{"formula": "monoclinic HfO2", "sg": "No. 14", "case": "indium-hydrogen pair (In_Hf–H_i), charge +1, spin 1/2, about C1 symmetry, nucleus: O with 2 Hf at 2.07 to 2.11 Å and 1 O at 2.32 Å, with the most spin", "xc": "hybrid DFT (HSE06)", "¹⁷O A-tensor eigenvalue of smallest magnitude [MHz]": 48.0, "principal component of A(¹⁷O) with the second-largest magnitude [MHz]": 49.7, "largest-magnitude principal value of the ¹⁷O hyperfine tensor [MHz]": -245, "core correction A_1c to the ¹⁷O Fermi-contact hyperfine coupling [MHz]": 84.0}
{"formula": "α-cristobalite SiO2(101) with 4.9 F per nm²", "case": "one impact of a neutral 25 eV Ar atom, incident along the normal, aimed at a point 0.1 Å from the highest Si atom, on a line that passes 0.72 Å from F 1.3 Å above the top and 0.10 Å from Si 0.1 Å below the top, slab at 0 K, depths below the host's highest atom, negative above it", "xc": "r2SCAN molecular dynamics", "remark": "one trajectory, not a mean", "distance of the incident particle from the nearest target atom 1.2 fs into the simulation [Å]": 3.23, "distance of the incident particle from the nearest target atom 7.1 fs into the simulation [Å]": 2.60, "distance of the incident particle from the nearest target atom 13 fs into the simulation [Å]": 2.01, "distance of the incident particle from the nearest target atom 20.4 fs into the simulation [Å]": 1.62, "distance of the incident particle from the nearest target atom 30.8 fs into the simulation [Å]": 2.21, "distance of the incident particle from the nearest target atom 44.4 fs into the simulation [Å]": 1.96}